compound; system; method; remark; common logarithm of the lowest-barrier rate per second for one of two metal-bound H moving to form a hydroxyl, the other H staying on metal, q = 0, 100 °C; common logarithm of the lowest-barrier rate per second for one of two metal-bound H moving to form a hydroxyl, the other H staying on metal, q = 0, 250 °C; common logarithm of the lowest-barrier rate per second for one of two metal-bound H moving to form a hydroxyl, the other H staying on metal, q = 0, 400 °C
pair of hydrogen atoms in a single oxygen vacancy in a-InGaZnO4 at a low density of 5.24 g/cm³; mean of the values at the individual sites; HSE06 (relaxed in HSE06) + transition-state theory with r2SCAN prefactors; "a learned potential made the glass; not checked against measurements"; -7.3; -1.4; 2.0